Calculated properties

| compound | space group | case | theory | remark | result |
|---|---|---|---|---|---|
| CsCl-type IrAl(110) under a thin melt-quenched Al2O3 layer | - | layer of 49 atoms per nm², mean of 2 samples, 101 Å² surface cell | r2SCAN | a learned potential made the layer | mean Al–Al bond distance between adsorbed atoms and the substrate 2.80 Å; avg. Al-O bond length, deposit–substrate 1.91 Å; avg. Ir-Al bond length, deposit–substrate 2.50 Å |
| amorphous SiO2 with 4.1 OH per nm² | - | reaction [C4H10O3P]* + Ru(PhEt)(Et-chd) → [C4H10O3P]Ru(PhEt)* + Et-chd (Ru(PhEt)(Et-chd) = (1-ethyl-1,4-cyclohexadiene)(ethylbenzene)ruthenium) at a full inhibitor layer of butylphosphonic acid (bound by BuPO3H2 + OH* → PC4H10O3* + H2O; 3.4 per nm²), less one molecule per cell,, 1.45 nm² cell | rev-vdW-DF2//r²SCAN+rVV10 | not checked against measurements; from a constrained structure, not a true saddle; one patch of a glass that a learned potential made; the constraint may raise the top; the products lie above the transition state; the slab has a lower form | energy of the transition state with respect to the separated reactants 1.71 eV |
| gas-phase dissociative ionization e⁻ + Zr(NCO)(OMe)3 → Zr(NCO)(OMe)2 + OCH3⁺ (rearranged) + 2 e⁻ | - | - | PBE0-D3(BJ)//ωB97X-D3(BJ) | not checked against measurements | thermochemical onset at 0 K 12.09 eV |
| RbAu5 | P6/mmm | r2SCAN structure | r²SCAN + spin-orbit coupling | - | average Fermi velocity 9.29 ×10⁵ m/s |
| rhombohedral IGZO (ZnInGaO4) | R3m | titanium atom occupying a zinc lattice site (TiZn), ordered model, q = +2, n_def = 1×10²⁰ cm⁻³, without phonon-carrier scattering | HSE06 (partly with r²SCAN force constants) + T-matrix and Boltzmann transport | the same calculation in r2SCAN missed its lab check on dopants that give free carriers; the defect's scattering is probably a little low; the real, disordered material conducts heat much less well | mode-averaged phonon-defect scattering rate at ν = 0.5 THz 0.021 ns⁻¹; mode-averaged phonon-defect scattering rate at ν = 1 THz 0.36 ns⁻¹; mode-averaged phonon-defect scattering rate at ν = 1.5 THz 2.4 ns⁻¹; mode-averaged phonon-defect scattering rate at ν = 2 THz 18 ns⁻¹; mode-averaged phonon-defect scattering rate at ν = 3 THz 58 ns⁻¹; mode-averaged phonon-defect scattering rate at ν = 4 THz 50 ns⁻¹ |
| 4H-SiC | P63mc | Sb migration by the vacancy mechanism, path: the lowest for long-range travel, on Si's site, paired with a vacancy of Si, charge -2 | r2SCAN | a rival form or path lies close; not checked against measurements | migration volume ΔVm = ∂Em/∂P -2.1 Å^3 |
| Mo(NO)(a) → Mo(a) + NO(a) on the (110) face of molybdenum | - | - | harmonic transition-state theory on RPBE//rev-vdW-DF2 | - | log10(k_rev/s⁻¹) at 300 °C, per site at unit coverages 7.8 |
| a free-standing (110) film of 4 cation layers cut from rutile (P42/mnm) SnO2 | - | 2×1 cell, with 2 × (O replaced by 2 F) on each face per 43 Å² cell | r²SCAN+rVV10 | not checked against measurements | layer-averaged bond length for cation layer 1 (layer 1 outermost, both faces averaged) 2.042 Å; layer-averaged bond length for cation layer 2 (layer 1 outermost, both faces averaged) 2.061 Å |
| Mo((CH3)3CNH)(NH2) adsorbed on Mo/N-terminated β-Mo2N(001) | - | - | r²SCAN+rVV10//rev-vdW-DF2 | the same calculation in rev-vdW-DF2 missed its lab check; the program warned about an electronic state | reaction energy to form it from solid molybdenum and gaseous CH4, NH3 and H2 1.11 eV |
| alpha-Al2O3 | R-3c | vacancy of Al, net spin 1 μB at charge -2 and 0 μB at charge -3 | r2SCAN | less sure for a partly filled level | generalised configuration coordinate offset ΔQ between the -2 and -3 charge states 0.60 amu^½ Å; largest atomic displacement between the -2 and -3 charge states 0.05 Å |
| wurtzite Al0.67Sc0.33N with B on 4.17% of the cation sites | - | stress-free, one quasi-random Al30Sc16B2N48 cell | r2SCAN | the same calculation in r2SCAN+rVV10 missed its lab check | kt^2 22.0 % |
| electron-induced dipolar dissociation of gaseous AlCl3(AsH3) into Cl⁻ and AlCl2(AsH3)⁺ | - | - | r²SCAN-D4//ωB97X-D3(BJ) | not checked against measurements | thermochemical onset at 0 K 7.93 eV |
| Y-substituted GaN in the layered hexagonal phase, kept flat, with Y at 33.3% cation-site occupancy | - | on a wurtzite-phase (0001) template at +1% epitaxial strain, single quasirandom Ga32Y16N48 supercell | r2SCAN | not checked against measurements | lattice parameter a 3.439 Å; cell length c 5.118 Å |
| W(110) clean surface | - | reaction Ti(NMe2)4 → Ti(NMe2)3* + NMe2* (dissociative adsorption), cell cross-section 1.13 nm² parallel to the surface | r²SCAN+rVV10 | - | ZPE correction to the activation barrier, relative to the adsorbed state -0.01 eV; ZPE(TS) − ZPE(separated reactants) -0.03 eV; zero-point energy correction to the adsorption energy before reaction -0.02 eV; zero-point energy correction to the reaction energy from the separated reactants to the product -0.01 eV |
| thermal ALD of Ru on Ru(10-15) from RuCp2, then O2 | - | doses: 10 Pa for 2 s then 100 Pa for 10 s, with 5 s purges | a mean-field microkinetic model on optB88-vdW//rev-vdW-DF2 (worse than guessing on published processes) | this model missed its lab check; every site acts as a step edge in the model; the precursor already loosens a ligand as it lands; the model has no sink for the precursor's carbon, so any that stays limits growth; saturation is unsure, as dense layers rebuild the surface; no growth of Ru, with solid RuO2 favoured; that may be false, as this functional puts deposition too far uphill | net Ru gain per ALD cycle at a substrate temperature of 100 °C 0.00 atoms/nm² |
| bare Mo(110) against ZrO2(-111) (monoclinic, hydroxylated, 4.5 bridging OH per nm²) | - | initial uptake of MoCl5 after the inhibitor pyridine (100 Pa; a layer with a one-molecule gap in each cell wherever it stays), precursor pressure of 10 Pa | transition-state theory on optB88-vdW//r²SCAN+rVV10 (no better than guessing on published processes) | r2SCAN+rVV10 missed its lab check on sticking probabilities; first steps on ideal surfaces, not a film's selectivity; the limits are for a further step that takes 1 s or no time; this approach missed its lab check on selectivity; uptake on Mo(110) may be too high; uptake on ZrO2 may be too high | lower limit of the common logarithm of the Mo(110)-to-ZrO2 uptake-rate ratio at 550 °C -2.6; maximum log10 ratio of uptake rates, Mo(110) over ZrO2, at 550 °C (upper bound) 0.0 |